Task: estimate the r²SCAN result for the (101) surface of LaIn6 (P4/nbm) (7.8 Å film).
Answer: workfunction 4.0 eV

Task: estimate the SCAN result for a neutral As-on-S antisite defect (AsS) (next to 2 As and 1 In) in a sheet of InAsS3 (supercell size: 20 atoms) (remark: doubtful).
Answer: workfunction 5.9 eV

Q: What does LDA give for a (100)-oriented V7Sn surface (I4/mmm) (4.3 Å slab)?
A: The workfunction is 4.7 eV.

Task: estimate the r²SCAN result for a (110)-oriented slab of Y2NiZn (thickness of about 10 Å, with substitution of the outermost Y by Cu).
Answer: workfunction 4.1 eV